Crystal & Symmetry & System & Method & Remark & Result & experiment \\
\hline
B$_4$NP$_2$As & Pmm2, no. 25 & - & GFN1-xTB (tight binding) & - & G$_{VRH}$ 132.8 GPa; VRH Young's modulus 321.2 GPa; Poisson's ratio from the Hill-averaged bulk and shear moduli 0.209; estimated Vickers hardness (empirical correlation) 20.06 GPa; longitudinal wave velocity of the polycrystalline aggregate 9.795 km/s; S-wave velocity of the polycrystalline material 5.941 km/s & - \\
Hg$_4$Mg$_2$SSe$_4$Te & C2/m & - & PBEsol & - & frequency of the lowest Γ-point optical mode (negative values denote imaginary frequencies) -88.77 cm⁻¹ & - \\
Ga2AlBN4 & P-42m & +1.5% biaxial strain in the (001) plane, other dimensions held & PBEsol & - & total energy per atom referenced to zero strain 6.529 meV atom⁻¹; average of the two in-plane principal stresses (tension taken as positive) 7.293 GPa & - \\
MgMn2Se2Te & Imm2 & on the lattice of MgZn2Se2Te & PBEsol+DMFT & - & highest long-lived on-site d-electron moment in the paramagnetic (PM) phase 4.797 Bohr magnetons; maximum instantaneous local moment of a d shell 4.818 Bohr magnetons & - \\
SrPd2As2 & I4/mmm & - & HSE12s & - & calculated bandgap 0.00 eV & band gap 0 eV (ThCr2Si2 type, collapsed tetragonal, a metal, no gap) \\
scandium niobate & Cmc2$_1$, no. 36 & +1.6% equibiaxial strain in (001) & r²SCAN & - & volume per atom 13.0 Å³/atom & - \\
MgTiRhAl & F-43m, no. 216 & - & optB88-vdW & - & volume per atom 15.5 Å³/atom & - \\
Rb2NaGaI4 & P2/m & - & r²SCAN & - & frequency of the lowest Γ-point optical mode (negative values denote imaginary frequencies) 25.85 cm⁻¹; average high-frequency dielectric constant 3.451; long-wavelength index of refraction (isotropic average) 1.858 & - \\
B4 magnesium sulphide & - & - & HSE06 & - & calculated bandgap 4.57 eV & - \\
SrAgZn & P4/nmm & on the lattice of SrPtZn & r²SCAN+rVV10 & - & mean density of states in a window of roughly ±0.2 eV centred on E$_F$ 0.564 states/eV per atom & - \\
PbMgSe$_2$ & R3m, no. 160 & - & r²SCAN+rVV10 & - & m$_h$* (harmonic average over directions) 0.870 m_e & - \\
ordered Sr$_{0.25}$Ca$_{0.75}$S & R-3m, no. 166 & - & SevenNet-0 (machine-learned potential) & - & heat of formation -2.14 eV/atom & - \\
Ba3Ca3Se5S & Cm & - & r²SCAN-L & - & ΔE$_{mix}$ vs. R-3m BaCaS$_2$ and R-3m BaCaSe$_2$ 4.413 meV atom⁻¹ & - \\
PtAg$_8$ & I4/mmm, no. 139 & - & PBEsol & - & mean density of states in a window of roughly ±0.2 eV centred on E$_F$ 0.259 states/eV per atom; G$_{VRH}$ 41.48 GPa; VRH Young's modulus 112.7 GPa; elastic stiffness coefficient c$_{11}$ 199.5 GPa; elastic stiffness coefficient c$_{12}$ 80.06 GPa; elastic stiffness coefficient c$_{13}$ 118.9 GPa & - \\
dimolybdenum nitride & P-31m, no. 162 & - & PET-MAD-S 1.6 (machine-learned potential) & without LO-TO splitting & top zone-centre optical mode 621 cm⁻¹ & - \\
BaSrNi$_2$Ru$_2$Ge$_4$ & C222, no. 21 & - & r²SCAN & - & density 6.999 g cm⁻³; average distance from each atom to its closest neighbor 2.583 angstrom; unit-cell edge length a 5.754 angstrom; lattice constant b 11.96 angstrom; lattice parameter c 5.755 angstrom; average distance from the Sr site to its 16 nearest neighbors 3.487 angstrom & - \\